[r2SCAN+rVV10 with HSE06 band edges] cubic LaSb(100)/ilmenite-type CaSnO3(0001) (remark: this method failed a lab check: a barrier's change between two metals on one substrate): n-type SBH = 0.663 eV, p-type SBH = 4.14 eV
[r2SCAN+rVV10 with HSE06 band edges] Pm-3n Nb3Pt(110) on Ima2 Ca2Al2O5(010) (remark: this method failed a lab check: a barrier's change between two metals on one substrate): n-type SBH = 1.12 eV, p-type SBH = 4.17 eV
[r2SCAN+rVV10] Im-3m K(110) on P63/mmc MoSe2(0001) (remark: this method failed a lab check: work of separation): ideal work of separation (W_sep) = 0.607 J m⁻²
[r2SCAN+rVV10 with HSE06 band edges] fcc Pd(110)/cubic La2Hf2O7(110) (remark: this method failed a lab check: a barrier's change between two metals on one substrate): n-type SBH = 2.83 eV, p-type SBH = 3.08 eV
[r2SCAN+rVV10] film of orthorhombic Si2CN4(100) on cubic SrO(100): ideal work of separation (W_sep) = 1.29 J m⁻², shortest nearest-neighbor distance across the interface = 1.62 Å, interface dipole barrier = 2.26 eV
[r2SCAN] TiGe in Pnma: modulus of rigidity (G) = 78 GPa, modulus of elasticity in tension = 198 GPa
[r2SCAN+rVV10] In(101)/SrSnO3(001): interface spacing = 2.05 Å
[r2SCAN] Pd6Au5As in #65: total magnetic moment per atom = 0.00 μB/atom
[r2SCAN+rVV10] film of cubic MgSe2(100) on cubic KMgF3(100): ideal work of separation (W_sep) = 0.358 J m⁻², shortest nearest-neighbor distance across the interface = 2.01 Å, interface dipole barrier = 1.04 eV
[r2SCAN+rVV10 with HSE06 band edges] Pm-3m SrTl(110) on C2/c ZrMo2O8(001) (remark: this method failed a lab check: a barrier's change between two metals on one substrate): n-type SBH = 0.489 eV, p-type SBH = 3.84 eV
[r2SCAN] FeGa3(212) surface in #136, spin polarization neglected (remark: may be polar): E_surf = 1.52 J m⁻²
[HSE06 with r2SCAN's spin-orbit shift] MoTeS on Mo0.25W0.75Te2 (remark: unreliable, as it has next to no gap): theoretical bandgap of Mo0.25W0.75Te2 = 1.22 eV, theoretical bandgap of MoTeS = 1.49 eV
[r2SCAN+rVV10] P-6m2 WN(10-10) on P6/mmm LaGa2(10-12): ideal work of separation (W_sep) = 2.07 J m⁻², shortest nearest-neighbor distance across the interface = 2.36 Å, Φ(WN) − Φ(LaGa2) = 2.44 eV
[r2SCAN+rVV10 with HSE06 band edges] Ru(11-20)/single-layer InSe contact (remark: the sheet didn't stay whole; this method failed a lab check: a barrier's change between two contacts, against spectra): n-type SBH = 0.987 eV, p-type SBH = 1.42 eV
[r2SCAN+rVV10 with HSE06 band edges] film of α-Bi2Ti4O11(100) on rock-salt NaH(100): VBM of Bi2Ti4O11 relative to NaH = -1.55 eV, CBM of Bi2Ti4O11 relative to NaH = -2.89 eV
[r2SCAN+rVV10] film of orthorhombic RuSb2(110) on SiC(110) (F-43m): ideal work of separation (W_sep) = 2.13 J m⁻², shortest nearest-neighbor distance across the interface = 2.17 Å, interface dipole barrier = -1.06 eV